Within rVV10, the point defect Se<sub>I</sub> (site 3 of 6) in magnesium diiodide [No. 156] (1-in-24 replacement) is found to have a substitution energy of 1.95 eV.

BaPdIn [No. 12] was studied in PET-OMat-S (machine-learned potential), where its Hill shear modulus equals 12.91 GPa, its modulus of elasticity (Hill average) equals 33.55 GPa, its Poisson's ratio from the Hill-averaged bulk and shear moduli equals 0.299, its polycrystalline longitudinal elastic wave velocity v<sub>l</sub> equals 2.634 km/s, its S-wave velocity of the polycrystalline material equals 1.409 km/s and its elastic Debye temperature θ<sub>D</sub> equals 149.9 K.

Pt<sub>2</sub>AgSe<sub>4</sub> [No. 10] was studied in HSE, where its calculated largest eigenvalue gap in the neighborhood of the Fermi level equals 0.691 eV and its calculated HOMO-LUMO gap equals 0.691 eV.

Within r²SCAN+D3(BJ)+SOC, a neutral Rh vacancy in RhCu2Zn5 [C2/m] (32-atom cell) is found to have a DOS within ~0.4 eV of E<sub>F</sub> of 0.269 states/eV per atom.

TaMo<sub>3</sub>Se<sub>6</sub>Te<sub>2</sub> [No. 8] was studied in HISS, where its calculated band gap equals 0.00 eV.

Ba substituting for Sr in Sr2PdGa10 [I4/mmm] (1 in 4) was studied in r²SCAN+SOC, where its DOS within ~0.4 eV of E<sub>F</sub> equals 0.272 states/eV per atom.

Within GGA-PBEsol, the point defect K<sub>Hf</sub> in HfWSi [No. 62] (1-in-8 replacement) is found to have a substitution energy of 5.45 eV.

strontium tin oxide (110) [No. 63] (9.2 Å thick film) was studied in r²SCAN+D3(BJ), where its surface energy per unit area equals 1.46 J/m2.

Al substituting for Ge in BaAuGe [P213] (1 in 8) was studied in r²SCAN+SOC, where its DOS within ~0.4 eV of E<sub>F</sub> equals 0.454 states/eV per atom.

Within HSE, Ca<sub>4</sub>In<sub>2</sub>O [No. 141] is found to have a DOS within ~0.4 eV of E<sub>F</sub> of 0.237 states/eV per atom.

Within r²SCAN, MoAlO<sub>4</sub> [No. 65] is found to have a DOS within ~0.4 eV of E<sub>F</sub> of 0.222 states/eV per atom.

Within r²SCAN, the (010) surface of Pb3SnSSe3 [Cm] (4.2 Å film) is found to have a surface energy per unit area of 0.19 J/m2.